Computed values

Q: What does RPBE ΔSCF on r2SCAN+rVV10 geometries give for a Cl atom (bonded to Mo) of intact adsorbed MoOCl4 on bare RuAl (110) substrate (coverage 1.00 per nm²) (remark: not checked against measurements; at best metastable, as a reacted form is lower; a charge-transfer final state, so the main line may lie higher)?
A: The Cl 2p3/2 CLS vs. Mo-bonded Cl in gas-phase MoOCl$_{4}$ (WF of the adsorbate-free surface added) is -3.29 eV.

Task: estimate the harmonic transition-state theory on r2SCAN+rVV10//rev-vdW-DF2 result for the reaction CHOH* → COH* + H* on Mo(110) (remark: the same calculation in rev-vdW-DF2 missed its lab check on barriers).
Answer: log₁₀ of the forward rate constant k$_{f}$ (s⁻¹) at 200 °C 12.7, log₁₀ of the forward rate constant k$_{f}$ (s⁻¹) at 300 °C 12.9, log₁₀ of the forward rate constant k$_{f}$ (s⁻¹) at 400 °C 13.0 and log₁₀(k_−1/s⁻¹), reverse step, per site with θ = 1 for each reacting adsorbate, T = 300 °C 4.2

Task: estimate the HSE06 at r2SCAN's lattice result for an oxygen interstitial neighboring hydrogen at an interstitial site (O$_{\mathrm{i}}$–H$_{\mathrm{i}}$) in m-zirconia (charge +1, at a 3-fold site of O, C1 symmetry, local vibrational mode: the 2nd highest of 3, shared by the defect's O and H) (remark: its lab check passed, but had no case like this).
Answer: harmonic wavenumber ν̃ 986 cm^-1

Q: What does ωB97M-V//ωB97X-D3(BJ) give for the gas-phase ion-pair formation e⁻ + tBuCHO → (CH3)2CCHO⁺ + CH3⁻ + e⁻ (parent molecule: 2,2-dimethylpropanal) (remark: not checked against measurements)?
A: The thermochemical reaction threshold ΔE(0 K) is 11.25 eV.

Q: What does scalar-relativistic PBE0 give for a neutral Br atom interacting with a neutral Rb atom in vacuum (lowest electronic state found, relative to the separate atoms) (remark: not checked against measurements)?
A: The two-body interaction energy at 0.3 Å separation is 8280.4 eV, the two-body interaction energy at 0.35 Å separation is 5605.0 eV, the two-body interaction energy at 0.4 Å separation is 3884.9 eV, the two-body interaction energy at 0.45 Å separation is 2783.4 eV, the two-body interaction energy at 0.5 Å separation is 2069.3 eV and the two-body interaction energy at 0.6 Å separation is 1137.3 eV.

Task: estimate the r2SCAN with HSE06 band edges result for a phosphorus substitutional on oxygen (P$_{\mathrm{O}}$) in cubic strontium titanate (Pm$\bar{3}$m, No. 221) (in the growth that favours it most, with chemical potentials relative to the elements of -0.27 eV for P and -4.2 eV for O) (remark: not checked against measurements).
Answer: defect formation energy at the valence band maximum (q = +4) -5.96 eV, defect formation energy at the valence band maximum (q = +3) -4.14 eV, defect formation energy at the valence band maximum (q = +2) -1.06 eV, defect formation energy at the valence band maximum (q = +1) 1.16 eV, defect formation energy at the valence band maximum (q = 0) 4.13 eV and defect formation energy at the valence band maximum (q = -1) 6.45 eV

Q: What does scalar-relativistic MP2 give for a neutral S atom interacting with a neutral Sn atom in vacuum (lowest electronic state found, head-on collision, by centre-of-mass energy) (remark: not checked against measurements)?
A: The r$_{min}$(E = 1 eV) is 1.701 Å, the r$_{min}$(E = 3 eV) is 1.650 Å, the r$_{min}$(E = 10 eV) is 1.525 Å, the r$_{min}$(E = 30 eV) is 1.330 Å, the r$_{min}$(E = 100 eV) is 1.050 Å and the r$_{min}$(E = 300 eV) is 0.808 Å.

Task: estimate the r2SCAN-D4//ωB97X-D3(BJ) result for gaseous OsMe (name: methylosmium) (remark: not checked against measurements; a ground state's spin is unsure).
Answer: AEA 1.08 eV and VDE (anion) 1.12 eV

Q: What does rev-vdW-DF2 on r2SCAN+rVV10 geometries give for the reaction Si-O + HF → Si-F + H-O of one molecule with one Si-O bond in densified non-crystalline SiO$_{2}$ (at one 1.65 Å bond picked for a low transition state, with the attacked Si bonded to 4 O, and the leaving O to 2 Si at an angle of 124° to the bond) (remark: barely checked against measurements; the glass is a bond-switching model; probably about 0.2 eV too low, to judge by coupled cluster on molecules)?
A: The transition-state energy relative to the gas-phase molecule and pristine glass is 0.42 eV and the activation energy relative to the molecule's lowest-energy state next to the bond is 0.39 eV.

Task: estimate the HISS result for Al$_{2}$O$_{3}$/Ge(001) interface with a nearby oxygen vacancy (3.5 Å into the amorphous Al2O3 from interface 1, the upper (001) face of Ge against Al2O3, at a site bonded to 3 Al) (remark: one site in one model; includes a wider rearrangement of the stack; not converged with the cell's size; a lower structure may be missing; the same calculation in HSE06 missed its lab check).
Answer: effective correlation energy U_eff at charge state +1 -1.98 eV

Q: What does r2SCAN+rVV10 give for a vacuum-separated HfO$_{2}$ ($\bar{1}$11) slab containing 5 cation layers and constructed from the monoclinic structure (space group P21/c) (in-plane lattice relaxed, with areas as cut, bare) (remark: not checked against measurements)?
A: The lower principal in-plane strain from the bulk's lattice (positive if tensile) is -1.43 %, the higher principal in-plane strain from the bulk's lattice (positive if tensile) is -0.36 % and the energy gained by relaxing the in-plane lattice is 8.6 meV per cation.

Q: What does ωB97M-V//PBE0-D3(BJ) give for the gas-phase reaction Hf(NMe2)3(acac) → Hf(NMe2)2(acac) + NMe2 (acac: acetylacetonato) (remark: not checked against measurements)?
A: The bond strength as the dissociation enthalpy at T = 298 K is 317.7 kJ mol⁻¹, the Gibbs free energy change of the reaction at 298 K and 1 bar is 258 kJ mol⁻¹, the Gibbs free energy change of the reaction at 500 K and 1 bar is 216 kJ mol⁻¹ and the Gibbs free energy change of the reaction at 700 K and 1 bar is 176 kJ mol⁻¹.

Task: estimate the r²SCAN result for the extrinsic SF on (0001) in aluminum nitride (P6$_{3}$mc, No. 186).
Answer: normal displacement across the fault (positive for expansion) 0.105 Å and electron potential-energy step across the fault, towards the cation face -0.863 eV

Task: estimate the optB88-vdW//rev-vdW-DF2 result for surface decomposition of (CH$_{3}$)$_{3}$CNH* to (CH$_{3}$)$_{3}$CN* + H* on the Si termination of tetragonal-phase MoSi$_{2}$(112) (remark: not checked against measurements).
Answer: reaction energy with each species adsorbed separately -0.23 eV

Task: estimate the r2SCAN+rVV10 result for B-substituted wurtzite Ga$_{0.75}$Sc$_{0.25}$N (4.17% cation-site substitution) (stress-free, one quasi-random Ga34Sc12B2N48 cell).
Answer: volume/cation 23.43 Å³, lattice parameter ratio c/a 1.586 and ⟨u⟩ 0.3845

Task: estimate the LC-ωPBE-D3(BJ)/SMD//B3LYP-D4 result for the aqueous cleavage of the Si-O bond of Si(OH)3-OSO2OH (a cluster model of SiO2 in sulfuric acid) by H3PO4 (3 further explicit waters, etchant at 1 mol/L, associative path) (remark: this method missed its lab check; the change with temperature is unreliable).
Answer: log10(k$_{Eyring}$/s⁻¹) per bond at 80 °C with 1 mol/L etchant 7.3 and log10(k$_{Eyring}$/s⁻¹) per bond at 160 °C with 1 mol/L etchant 8.0

Q: What does RPBE//rev-vdW-DF2 give for NH* + * → H* + N* on Rh(211), with * a surface site (remark: not checked against measurements)?
A: The reaction energy with each species adsorbed separately is -0.10 eV.

Q: What does HSE06 on r2SCAN geometries give for a Zn atom (bonded to 3 O; to 4 O without the defect; 3.64 Å from the defect) at interstitial H (charge -1; as a hydroxyl; nearest metals Zn at 2.4 Å, Zn at 2.4 Å, Zn at 2.6 Å, Zn at 2.6 Å and Zn at 3.3 Å) in amorphous Ga-Zn oxide (Ga:Zn = 1:5) (remark: such values missed their lab check; a learned potential made the glass; it may ionize in a larger cell; metals trap two of the electrons, and in HSE06 such forms are almost never as stable as charge +1; includes a lasting rearrangement of the glass)?
A: The ⁶⁷Zn quadrupole coupling C_Q (eQV_zz/h) is 20.3 MHz.

Task: estimate the r²SCAN result for HfO$_{2}$ (polar orthorhombic, Pca2_1) co-doped with La on 12.5% and Ce on 6.25% of cation sites, with charge-compensating vacancies on 3.12% of the O sublattice (stress-free, one quasi-random Hf26La4Ce2O62 cell, single domain, axis 1 the long one and 3 along the polarization as counted from fluorite) (remark: not checked against measurements; the polar phase is strongly distorted).
Answer: stress-form piezoelectric constant (e33) -0.77 C/m2, stress-form piezoelectric constant (e31) -1.22 C/m2, stress-form piezoelectric constant (e32) -0.91 C/m2, stress-form piezoelectric constant (e15) 0.07 C/m2 and stress-form piezoelectric constant (e24) 0.46 C/m2

Q: What does HSE06 on r2SCAN geometries give for a Zn atom (bonded to 4 O at 1.96 to 1.99 Å) (the higher in coupling of 2 such) in amorphous oxide of In and Zn in the atomic ratio 1:2 (defect-free, quenched sample 1) (remark: such values missed their lab check; a learned potential made the glass)?
A: The ⁶⁷Zn quadrupole coupling C_Q (eQV_zz/h) is 18.6 MHz.

Task: estimate the HSE06 + Boltzmann transport with a constant mean free path result for ZrBi2 (Pnnm) (r2SCAN structure, axes c < a < b) (remark: not checked against measurements; without dispersion, so weakly bound layers or chains may lie too far apart).
Answer: orbital contribution to the transverse MR ratio (3-axis avg., B·λ = 100 T·nm) 5.8 %, orbital contribution to the transverse MR ratio (3-axis avg., B·λ = 1000 T·nm) 130 %, orbital Δρ/ρ (B ∥ I, three-axis average, Bℓ = 100 T nm) 2.1 % and orbital Δρ/ρ (B ∥ I, three-axis average, Bℓ = 1000 T nm) 19 %

Task: estimate the ωB97M-V//ωB97X-D3(BJ) result for gaseous Pt(CO) (name: carbonylplatinum) (remark: not checked against measurements; unsure, as CCSD(T) disagrees).
Answer: ionization energy without geometry relaxation 9.01 eV

Q: What does rev-vdW-DF2 give for the reaction H2O* + F* → HF* + OH* on Al-terminated θ-CuAl2(001) (remark: this method missed its lab check; a lower minimum lies just before the saddle)?
A: The energy barrier measured from the isolated adsorbed reactants is 0.67 eV.

Q: What does rev-vdW-DF2 give for Bi_Se point defect in suspended monolayer InSe (remark: a lower bound, as the guest's own compounds aren't counted; not checked against measurements)?
A: The neutral-state formation energy at In-rich chemical potentials, with solid bismuth as the Bi source is 1.31 eV and the neutral-state formation energy at Se-rich chemical potentials, with solid bismuth as the Bi source is 2.20 eV.